m-HfO2, substitutional nickel impurity at the hafnium site (NiHf), charge 0, spin 1, about C1 symmetry, nucleus: O with 3 Hf at 2.04 to 2.18 Å, 4.02 Å from the atom with the most spin / PBEsol on HSE06 geometries (remark: the ground state is unsure; not a gapped ground state in this method) / isotropic ¹⁷O hyperfine coupling a: -3.18 MHz / axial ¹⁷O hyperfine coupling b (A∥ = a + 2b): -5.38 MHz / quadrupole coupling eQVzz/h of ¹⁷O: 1.08 MHz / net spin on the atom (in its Voronoi cell): 0.067 electrons
α-Al2O3 [R-3c], substitutional arsenic impurity at the aluminum site (AsAl), charge -3, spin 1/2, about C1 symmetry, nucleus: O with 3 Al at 1.77 to 1.84 Å, 2.35 Å from the atom with the most spin / r2SCAN on HSE06 geometries (remark: this charge is never the stable one; in a test radical the isotropic part was over 25% off the all-electron value) / isotropic ¹⁷O hyperfine coupling a: -102 MHz / axial ¹⁷O hyperfine coupling b (A∥ = a + 2b): -15.8 MHz
InGaZnO4 [P2/m], Sn on Ga's site next to a vacancy of Zn, Ga and Zn ordered in rows, charge 0, spin 1/2, about C1 symmetry, nucleus: O with 3 In at 2.20 to 2.22 Å, with the most spin / PBEsol on HSE06 geometries (remark: this charge is never the stable one) / isotropic ¹⁷O hyperfine coupling a: -20.0 MHz / axial ¹⁷O hyperfine coupling b (A∥ = a + 2b): -71.0 MHz / quadrupole coupling eQVzz/h of ¹⁷O: -5.91 MHz / net spin on the atom (in its Voronoi cell): 0.492 electrons
HfZrO4 [Pc], Sb on Hf's site, polar orthorhombic phase, Hf and Zr in alternate (001) planes, charge -2, spin 1/2, about C1 symmetry, nucleus: O with 2 Zr at 2.11 to 2.16 Å, 1 Hf at 2.19 Å and 1 Sb at 2.36 Å, 5.43 Å from the atom with the most spin / DD-PBE0 on HSE06 geometries (remark: this charge is never the stable one; a lower, rearranged state exists) / isotropic ¹⁷O hyperfine coupling a: -9.98 MHz / axial ¹⁷O hyperfine coupling b (A∥ = a + 2b): -0.61 MHz / quadrupole coupling eQVzz/h of ¹⁷O: -0.83 MHz / net spin on the atom (in its Voronoi cell): 0.007 electrons
alpha-quartz SiO2, substitutional carbon impurity at the oxygen site paired with a substitutional gallium impurity at the silicon site (CO–GaSi), charge -1, spin 1, about C1 symmetry, nucleus: O with 2 Si at 1.62 to 1.63 Å, 2.75 Å from the atom with the most spin / r2SCAN on HSE06 geometries (remark: in a test radical the isotropic part was over 25% off the all-electron value) / isotropic ¹⁷O hyperfine coupling a: -1.53 MHz / axial ¹⁷O hyperfine coupling b (A∥ = a + 2b): -1.87 MHz
anatase TiO2, substitutional copper impurity at the titanium site (CuTi), charge 0, spin 3/2, about C2v symmetry, nucleus: O with 3 Ti at 1.92 to 2.00 Å, 3.83 Å from the atom with the most spin, mean of 4 alike / PBEsol on HSE06 geometries (remark: a lower, rearranged state exists) / isotropic ¹⁷O hyperfine coupling a: -2.05 MHz / axial ¹⁷O hyperfine coupling b (A∥ = a + 2b): -3.29 MHz / quadrupole coupling eQVzz/h of ¹⁷O: -1.05 MHz / net spin on the atom (in its Voronoi cell): 0.062 electrons
m-ZrO2, substitutional copper impurity at the zirconium site (CuZr), charge +2, spin 3/2, about C1 symmetry, nucleus: O with 3 Zr at 2.19 to 2.27 Å, 6.23 Å from the atom with the most spin / DD-PBE0 on HSE06 geometries (remark: a lower, rearranged state exists; the ground state is unsure) / isotropic ¹⁷O hyperfine coupling a: -13.9 MHz / axial ¹⁷O hyperfine coupling b (A∥ = a + 2b): -39.3 MHz / quadrupole coupling eQVzz/h of ¹⁷O: -13.7 MHz / net spin on the atom (in its Voronoi cell): 0.785 electrons
monoclinic Ga2O3, substitutional iron impurity at the gallium site paired with hydrogen in an interstitial position (Fe_Ga–H_i), charge +1, spin 5/2, on the Ga site with 6 O at a mean 2.00 Å, about Cs symmetry, nucleus: O with 3 Ga at 1.86 to 2.08 Å and 1 Fe at 2.13 Å, 2.13 Å from the atom with the most spin, mean of 2 alike / DD-PBE0 on HSE06 geometries / isotropic ¹⁷O hyperfine coupling a: -9.39 MHz / axial ¹⁷O hyperfine coupling b (A∥ = a + 2b): -2.54 MHz / quadrupole coupling eQVzz/h of ¹⁷O: -2.64 MHz / net spin on the atom (in its Voronoi cell): 0.069 electrons
bixbyite In2O3 [Ia-3], Ge on In's site next to interstitial F, charge +1, spin 1/2, on the In site with 6 O at a mean 2.18 Å, about C1 symmetry, nucleus: O with 1 Ge at 2.00 Å and 3 In at 2.21 to 2.28 Å, 2.38 Å from the atom with the most spin / hybrid DFT (HSE06) (remark: a lower, rearranged state exists) / isotropic ¹⁷O hyperfine coupling a: -27.3 MHz / axial ¹⁷O hyperfine coupling b (A∥ = a + 2b): -23.1 MHz / quadrupole coupling eQVzz/h of ¹⁷O: -2.91 MHz / field-gradient asymmetry η: 0.36 / net spin on the atom (in its Voronoi cell): 0.132 electrons / net s spin on the atom (in its PAW sphere): 0.004 electrons
diamond cubic Si [Fd-3m], hydrogen in an interstitial position paired with oxygen in an interstitial position (H_i–O_i), charge 0, spin 1/2, about Cs symmetry, nucleus: O with 2 Si at 1.62 to 1.65 Å, part of the defect, 2.99 Å from the atom with the most spin / r2SCAN on HSE06 geometries (remark: this charge is never the stable one; probably depends on the cell's size; in a test radical the isotropic part was over 25% off the all-electron value) / isotropic ¹⁷O hyperfine coupling a: -8.79 MHz / axial ¹⁷O hyperfine coupling b (A∥ = a + 2b): -0.13 MHz
4H-SiC, substitutional boron impurity at the carbon site paired with a substitutional oxygen impurity at the carbon site (BC–OC), 4H polytype, charge 0, spin 1/2, on the hexagonal site of C and the quasi-cubic site of C, about Cs symmetry, nucleus: O with 3 Si at 1.81 to 1.88 Å, part of the defect, 2.63 Å from the atom with the most spin / hybrid DFT (HSE06) / isotropic ¹⁷O hyperfine coupling a: -169 MHz / axial ¹⁷O hyperfine coupling b (A∥ = a + 2b): -10.0 MHz / quadrupole coupling eQVzz/h of ¹⁷O: 6.35 MHz / field-gradient asymmetry η: 0.09 / net spin on the atom (in its Voronoi cell): 0.110 electrons / net s spin on the atom (in its PAW sphere): 0.018 electrons
wurtzite ZnO [P63mc], substitutional antimony impurity at the zinc site (SbZn), charge +2, spin 1/2, about C3v symmetry, nucleus: O with 1 Sb at 1.99 Å and 3 Zn at 2.08 to 2.10 Å, 1.99 Å from the atom with the most spin, mean of 3 alike / r2SCAN on HSE06 geometries (remark: this charge is never the stable one; in a test radical the isotropic part was over 25% off the all-electron value) / isotropic ¹⁷O hyperfine coupling a: -121 MHz / axial ¹⁷O hyperfine coupling b (A∥ = a + 2b): -22.6 MHz